We ran r²SCAN on CdZn₂Te₃ (space group C222₁) (+0.75% biaxial strain in the (100) plane) and found that its maximum first-shell bond length around zinc is 2.674 Å and its strain perpendicular to the (100) plane is -0.885 %.
When KAlTe₂ (space group Amm2) is calculated with PBE+D3(BJ), the crystal density is 4.269 g/cm³, the mean nearest-neighbour distance is 2.837 Å, the lattice constant a is 3.886 Å, the length of lattice vector b is 3.907 Å, the lattice parameter c is 16.46 Å and the ⟨d⟩ from the K site to its 5 NNs is 3.407 Å.
When Fe₄CoO₅ (space group I4/mmm) is calculated with AM05 (remark: doubtful: it includes the strain energy of another functional's geometry), the E_f is -0.9 eV per atom.
When InAlPAs (space group Pmm2) is calculated with PBE, the average volume per atom is 25 Å³/atom.